| Compound | Space group | Case | Theory | Remark | Result |
|---|---|---|---|---|---|
| β-silicon carbide | - | Ni on the Si site (NiSi), 3C polytype, charge 0, spin 1, about Cs symmetry, nucleus: Ni with 4 C at 1.95 to 1.96 Å, part of the defect and with the most spin | r2SCAN on HSE06 geometries | not checked against measurements | nickel-61 quadrupolar coupling constant CQ 39.9 MHz |
| diamond cubic Si | Fd-3m | Ga on Si's site next to interstitial Ni, charge 0, spin 1/2, about Cs symmetry, nucleus: Ni with 5 Si at 2.31 to 2.36 Å and 1 Ga at 2.37 Å, part of the defect and with the most spin | DFT-HSE06 | not checked against measurements | nickel-61 quadrupolar coupling constant CQ -23.0 MHz; asymmetry parameter η 0.19 |
| tetragonal rutile tin dioxide | - | Ni on the Sn site (NiSn), charge -1, spin 3/2, about D2h symmetry, nucleus: Ni with 6 O at 2.00 to 2.03 Å, part of the defect and with the most spin | r2SCAN on HSE06 geometries | not checked against measurements; the ground state is unsure | nickel-61 quadrupolar coupling constant CQ -54.0 MHz |